First-principles data

Formula; Case; Functional; Remark; Result
amorphous Ga-Zn oxide (Ga:Zn = 1:5); "Zn atom (neighbours O at 1.86, 1.88 and 1.92 Å; nearest metal Ga at 2.72 Å; 2.29 Å from the defect) at an O vacancy (charge +1; the missing O was bonded to 1 Ga and 3 Zn; nearest metals Ga at 1.8 Å, Zn at 2.3 Å, Zn at 2.3 Å, Zn at 2.4 Å and Zn at 3.5 Å)"; HSE06 on r²SCAN geometries; "not checked against measurements; a learned potential made the glass; the isotropic part lacks core polarization; this form is never the stable one in HSE06"; "isotropic ⁶⁷Zn hyperfine coupling -1.0 MHz; principal ⁶⁷Zn hyperfine value (smallest in size) -3.8 MHz; principal ⁶⁷Zn hyperfine value (middle in size) -4.2 MHz; principal ⁶⁷Zn hyperfine value (largest in size) 5.0 MHz"
amorphous Ga-Zn-O with Ga:Zn = 1:1; "Zn atom (neighbours O at 1.93, 2.03 and 2.09 Å; nearest metal Zn at 2.76 Å; 1.88 Å from the defect) with the most spin in its sphere at an O vacancy (charge +1; the missing O was bonded to 4 Zn; nearest metals Zn at 1.9 Å, Zn at 1.9 Å, Zn at 2.1 Å, Zn at 2.8 Å and Ga at 3.3 Å)"; DFT-r2SCAN; "not checked against measurements; a learned potential made the glass; the isotropic part lacks core polarization; this form is never the stable one in HSE06"; "isotropic ⁶⁷Zn hyperfine coupling 323 MHz; principal ⁶⁷Zn hyperfine value (smallest in size) 312 MHz; principal ⁶⁷Zn hyperfine value (middle in size) 317 MHz; principal ⁶⁷Zn hyperfine value (largest in size) 339 MHz"
amorphous In-Zn-O with In:Zn = 1:3; "Zn atom (neighbours O at 1.96, 1.98, 1.99 and 2.05 Å; nearest metal Zn at 2.86 Å; 3.84 Å from the defect) at interstitial H (charge 0; as H on metal; nearest metals Zn at 1.9 Å, Zn at 2.2 Å, Zn at 2.7 Å, Zn at 2.7 Å and Zn at 2.9 Å)"; LAK on r²SCAN geometries; "a learned potential made the glass; the isotropic part lacks core polarization; this form is never the stable one in HSE06"; "isotropic ⁶⁷Zn hyperfine coupling -0.6 MHz; principal ⁶⁷Zn hyperfine value (smallest in size) -1.7 MHz; principal ⁶⁷Zn hyperfine value (middle in size) 2.0 MHz; principal ⁶⁷Zn hyperfine value (largest in size) -2.2 MHz"
a-InGaZnO4; "Zn atom (neighbours O at 1.88, 1.99 and 2.02 Å; nearest metal Ga at 2.84 Å; 1.96 Å from the defect) at an O vacancy (charge +1; the missing O was bonded to 1 Ga and 3 Zn; nearest metals Ga at 1.6 Å, Zn at 2.0 Å, Zn at 2.7 Å, Zn at 2.8 Å and Ga at 3.6 Å)"; DFT-r2SCAN; "not checked against measurements; a learned potential made the glass; the isotropic part lacks core polarization; this form is never the stable one in HSE06"; "isotropic ⁶⁷Zn hyperfine coupling 38.2 MHz; principal ⁶⁷Zn hyperfine value (smallest in size) 28.5 MHz; principal ⁶⁷Zn hyperfine value (middle in size) 33.2 MHz; principal ⁶⁷Zn hyperfine value (largest in size) 53.0 MHz"
amorphous Ga-Zn-O with Ga:Zn = 1:2; metal with the most spin at an O vacancy (charge +1); HSE06 on r²SCAN geometries; "not checked against measurements; a learned potential made the glass; the isotropic part lacks core polarization; such forms are almost never the stable ones; some sites may ionize in a larger cell; some sites aren't minima in HSE06"; "isotropic ⁶⁷Zn hyperfine coupling (mean over 8 sites where that is Zn) 311 MHz; isotropic ⁶⁷Zn hyperfine coupling (lowest of 8 sites where that is Zn) 194 MHz; isotropic ⁶⁷Zn hyperfine coupling (highest of 8 sites where that is Zn) 559 MHz; scatter (1σ) of the isotropic ⁶⁷Zn hyperfine coupling (over 8 sites where that is Zn) 112 MHz"
In-Ga-Zn oxide (amorphous, 1:3:6 metal atomic ratio); "Zn atom (neighbours O at 1.90, 1.92, 1.94 and 2.02 Å; nearest metal Zn at 3.04 Å; 2.38 Å from the defect) at an O vacancy (charge +1; the missing O was bonded to 1 Ga and 3 Zn; nearest metals Zn at 1.8 Å, Ga at 1.8 Å, Zn at 2.4 Å, Zn at 2.7 Å and Zn at 3.3 Å)"; LAK on r²SCAN geometries; "not checked against measurements; a learned potential made the glass; the isotropic part lacks core polarization; this form is never the stable one in HSE06"; "isotropic ⁶⁷Zn hyperfine coupling -8.5 MHz; principal ⁶⁷Zn hyperfine value (smallest in size) -6.9 MHz; principal ⁶⁷Zn hyperfine value (middle in size) -8.4 MHz; principal ⁶⁷Zn hyperfine value (largest in size) -10.3 MHz"
In-Ga-Zn oxide (amorphous, 1:1:4 metal atomic ratio); "Zn atom (neighbours O at 1.94, 1.95 and 1.95 Å; nearest metal Zn at 2.74 Å; 2.08 Å from the defect) at an O vacancy (charge +1; the missing O was bonded to 4 Zn; nearest metals Zn at 2.0 Å, Zn at 2.1 Å, Zn at 2.2 Å, Zn at 3.2 Å and Zn at 3.3 Å)"; DFT-r2SCAN; "not checked against measurements; a learned potential made the glass; the isotropic part lacks core polarization; this form is never the stable one in HSE06"; "isotropic ⁶⁷Zn hyperfine coupling 165 MHz; principal ⁶⁷Zn hyperfine value (smallest in size) 155 MHz; principal ⁶⁷Zn hyperfine value (middle in size) 157 MHz; principal ⁶⁷Zn hyperfine value (largest in size) 182 MHz"
amorphous Ga-Zn-O with Ga:Zn = 5:1; "Zn atom (neighbours O at 1.90, 1.93, 2.00 and 2.09 Å; nearest metal Ga at 2.85 Å; 5.06 Å from the defect) at an O vacancy (charge +1; the missing O was bonded to 2 Ga and 1 Zn; nearest metals Ga at 1.7 Å, Ga at 2.5 Å, Zn at 2.8 Å, Ga at 3.4 Å and Ga at 3.6 Å)"; DFT-r2SCAN; "not checked against measurements; a learned potential made the glass; it may ionize in a larger cell; the isotropic part lacks core polarization; this form is never the stable one in HSE06"; "isotropic ⁶⁷Zn hyperfine coupling 24.6 MHz; principal ⁶⁷Zn hyperfine value (smallest in size) 24.0 MHz; principal ⁶⁷Zn hyperfine value (middle in size) 24.3 MHz; principal ⁶⁷Zn hyperfine value (largest in size) 25.6 MHz"
In-Ga-Zn oxide (amorphous, 1:1:2 metal atomic ratio); "metal with the most spin at interstitial H (charge 0; with a neutral H atom or a hole on O)"; HSE06 on r²SCAN geometries; "a learned potential made the glass; the isotropic part lacks core polarization; such forms are almost never the stable ones; some sites aren't minima in HSE06; most sites ionize in HSE06"; "isotropic ⁶⁷Zn hyperfine coupling (mean over 10 sites where that is Zn) -39.0 MHz; isotropic ⁶⁷Zn hyperfine coupling (lowest of 10 sites where that is Zn) -65.0 MHz; isotropic ⁶⁷Zn hyperfine coupling (highest of 10 sites where that is Zn) 10.0 MHz; scatter (1σ) of the isotropic ⁶⁷Zn hyperfine coupling (over 10 sites where that is Zn) 25 MHz; isotropic ⁶⁷Zn hyperfine coupling (mean over the 3 sites where it's bonded to 3 O and 1 H) -34.0 MHz; isotropic ⁶⁷Zn hyperfine coupling (mean over the 5 sites where it's bonded to 4 O and 1 H) -55.0 MHz"
amorphous Ga-Zn oxide (Ga:Zn = 2:1); "Zn atom (neighbours O at 1.91, 1.93, 1.94 and 2.03 Å; nearest metal Zn at 2.91 Å; 4.03 Å from the defect) at interstitial H (charge 0; as H on metal; nearest metals Zn at 1.7 Å, Zn at 1.8 Å, Zn at 2.1 Å, Ga at 3.3 Å and Ga at 3.5 Å)"; LAK on r²SCAN geometries; "a learned potential made the glass; the isotropic part lacks core polarization; this form is never the stable one in HSE06"; "isotropic ⁶⁷Zn hyperfine coupling -10.9 MHz; principal ⁶⁷Zn hyperfine value (smallest in size) -8.8 MHz; principal ⁶⁷Zn hyperfine value (middle in size) -10.7 MHz; principal ⁶⁷Zn hyperfine value (largest in size) -13.1 MHz"
amorphous In-Zn-O with In:Zn = 1:2; "Zn atom (neighbours O at 1.90, 1.90, 2.00 and 2.05 Å; nearest metal Zn at 2.54 Å; 3.83 Å from the defect) at interstitial H (charge 0; as H on metal; nearest metals Zn at 2.2 Å, In at 2.5 Å, In at 2.6 Å, In at 2.9 Å and Zn at 3.0 Å)"; LAK on r²SCAN geometries; "a learned potential made the glass; the structure isn't a minimum in HSE06; the isotropic part lacks core polarization; this form is never the stable one in HSE06"; "isotropic ⁶⁷Zn hyperfine coupling 6.5 MHz; principal ⁶⁷Zn hyperfine value (smallest in size) 5.3 MHz; principal ⁶⁷Zn hyperfine value (middle in size) 5.6 MHz; principal ⁶⁷Zn hyperfine value (largest in size) 8.5 MHz"
amorphous In-Zn-O with In:Zn = 1:5; "Zn atom (neighbours O at 1.96, 1.98, 2.01 and 2.12 Å; H at 1.76 Å; nearest metal Zn at 2.68 Å; 1.76 Å from the defect) at interstitial H (charge 0; as H on metal; nearest metals Zn at 1.7 Å, Zn at 1.8 Å, Zn at 2.9 Å, Zn at 3.2 Å and Zn at 3.2 Å)"; DFT-r2SCAN; "a learned potential made the glass; the isotropic part lacks core polarization; this form is never the stable one in HSE06"; "isotropic ⁶⁷Zn hyperfine coupling -38.1 MHz; principal ⁶⁷Zn hyperfine value (smallest in size) -27.6 MHz; principal ⁶⁷Zn hyperfine value (middle in size) -33.0 MHz; principal ⁶⁷Zn hyperfine value (largest in size) -53.6 MHz"